DFT results

We ran HSE06 hybrid DFT on a nanosheet of SnGeBi4Te8 (uniaxially strained by +2% along a shortest lattice vector, transverse dimensions unchanged) and found that its calculated direct band gap is 1.258 eV.
We ran PBE0@PBE on HfSSe (No. 156) (+1% (0001) biaxial strain) and found that its calculated direct band gap is 3.254 eV.